Calculated properties

aqueous [Ti(C2H5O7P2)(OH)(H2O)3]⁻ (octahedral, doublet, ligand bound by 2 phosphoryl O, protonated at alcohol O and phosphoryl O; ligand, in any protonation state: 1-hydroxyethane-1,1-diphosphonate) was studied in B3LYP-D4/C-PCM with no outer waters, where its O–H bond length of the H with the most positive partial charge equals 0.971 Å, its ZPE equals 484.0 kJ/mol and its coordination number of Ti equals 6.
Within B3LYP-D4/C-PCM with no outer waters, Ce(H3SiO4)(OH)(H2O)6²⁺ (aq) (square antiprismatic, singlet, ligand bound by 1 O, protonated at O ×3; ligand, in any protonation state: silicate) is found to have an O–H bond length of the H with the most positive partial charge of 0.971 Å, a ZPE of 535.3 kJ/mol and a coordination number of Ce of 8.
the [TiF3(OH)2]²⁻ anion in water (trigonal bipyramidal, doublet) was studied in B3LYP-D4/C-PCM with no outer waters, where its O–H bond length of the H with the most positive partial charge equals 0.969 Å, its ZPE equals 78.1 kJ/mol and its coordination number of Ti equals 5.
the [MoOF(OH)3(H2O)]⁻ anion in water (distorted octahedral, doublet) was studied in B3LYP-D4/C-PCM with no outer waters, where its O–H bond length of the H with the most positive partial charge equals 0.970 Å, its ZPE equals 177.5 kJ/mol and its coordination number of Mo equals 6.
the water-solvated [GeCl(OH)(H2O)2] complex (seesaw, singlet) was studied in B3LYP-D4/C-PCM with no outer waters, where its O–H bond length of the H with the most positive partial charge equals 0.972 Å, its ZPE equals 159.7 kJ/mol and its coordination number of Ge equals 4.
Within B3LYP-D4/C-PCM with no outer waters, the aqueous [Mo(HPO4)(H2O)5]⁺ ion (octahedral, quartet, ligand bound by 1 phosphoryl O, protonated at phosphoryl O; ligand, in any protonation state: phosphate) is found to have an O–H bond length of the H with the most positive partial charge of 0.973 Å, a ZPE of 399.2 kJ/mol and a coordination number of Mo of 6.